DFT results

At the rev-vdW-DF2 level, a neutral Cd vacancy in Cd2Sn2PSb3 in C2 (32-atom cell, from the pure elements) (remark: doubtful: it includes the strain energy of another functional's geometry) shows a formation energy of 1.0 eV.